Computed values

With r²SCAN, we obtain for K2SiO2(NH2)2 (space group P21/c) an electronic permittivity of 2.59, an ionic permittivity of 4.33, a refractive index of 1.61, a birefringence of 0.010, a reflectance below the gap of 0.054 and an electronic polarisability of 10.3 Å³ per formula unit.

With HSE, we obtain for CsMgI3 (space group P63/mmc) an electronic permittivity of 3.48, a refractive index of 1.87, a birefringence of 0.018, a reflectance below the gap of 0.091 and an electronic polarisability of 21.7 Å³ per formula unit.